DFT-PBEsol run on Rh2Pt5 (C2/m, #12), (001)-oriented surface, 12.2 Å film finished: surface energy = 2.45 J m⁻²
WC run on Cs2HOCl (P21/m) (remark: doubtful) finished: hole effective mass mh* harmonically averaged over directions = 4.202 m_0
DFT-HSE06 run on Ga3Al4P4As3 (R3m, #160), S on the P site (site 2 of 4), 1 in 12 (remark: doubtful: it includes the strain energy of another functional's geometry) finished: substitutional energy = 0.75 eV
DFT-HSE06 run on La2CN3Cl (Cmmm, #65), neutral La vacancy (6-fold site), 28-atom cell, from the pure elements finished: E_f = 6.73 eV
DFT-PBEsol run on Sc4CuC2Sb (P-6m2), Pb substituting for Sb, 1 in 4 (remark: doubtful: this method may have relaxed the cell to another structure than the given one) finished: substitutional energy = 0.52 eV
DFT (LDA) run on MgZn7SSe7 (Cm, #8), neutral native Mg interstitial, 32-atom cell, from the pure elements (remark: doubtful: it includes the strain energy of another functional's geometry) finished: E_f = 1.64 eV
vdW-DF3-opt2 run on pentacopper silicide (P-62m, #189) finished: computed bandgap = 0.00 eV
DFT-PBEsol run on La4MnOSe6 (P63mc), Sb substituting for Se (5-fold site), 1 in 12 finished: total spin magnetic moment of the cell = 9.002 μB, maximum local spin moment = 4.077 μB
DFT-HSE06 run on Rb2Cu2STe (Amm2, #38), neutral Cu-on-Te antisite, 36-atom cell, from the pure elements (remark: doubtful: it includes the strain energy of another functional's geometry) finished: E_f = 4.14 eV
DFT-HSE06 run on SrNiSi2, (11-20) film, about 10 Å thick (on the ordered crystal's own axes) finished: vacuum work function = 3.44 eV
DFT-PBEsol run on RhPd4Cu5 (P4/mmm, #123), neutral Cu vacancy (site 2 of 3), 40-atom cell, from the pure elements finished: E_f = 1.37 eV
DD-PBE0 run on Cs2OsO2F4 (I4/mmm, #139), N on the O site, 1 in 8 (remark: doubtful) finished: computed largest eigenvalue gap in the neighborhood of the Fermi level = 4.707 eV, computed E_LUMO − E_HOMO = 4.707 eV, total spin magnetic moment of the cell = 1 μB, maximum local spin moment = 1.237 μB
SCAN+rVV10 run on ScGa2AlN4 (Cmmm, #65), neutral Sc vacancy, 32-atom cell finished: computed largest eigenvalue gap in the neighborhood of the Fermi level = 0.827 eV, computed E_LUMO − E_HOMO = 0.000 eV
SCAN+rVV10 run on rock-salt manganese mononitride (Fm-3m, #225) (remark: not the ground state) finished: D(E) averaged from about 0.4 eV below to about 0.4 eV above EF = 0.399 states/eV per atom, spin polarization P close to the Fermi level = 40.39 %, maximum local spin moment = 3.578 μB; vs observed: MnN (θ, tetragonally distorted rocksalt, I4/mmm): ordered moment 3.3 μB (for Mn, 298 K, neutron powder diffraction)
DFT-r2SCAN run on In2AlPAs2 (I-4m2, #119), neutral As-on-P antisite, 30-atom cell finished: avg. 1NN radial relaxation around the defect (+ outward, − inward) = 0.062 Å, largest displacement magnitude among host-lattice atoms = 0.062 Å
PBEsol+DMFT run on PtSnV2Se8 (C2/m, #12), 2D form, 1 layer finished: largest lasting magnetic moment of any d shell in the paramagnetic regime = 1.147 μB, highest instantaneous on-site magnetic moment of the d electrons = 2.043 μB, quasiparticle mass enhancement = 2.082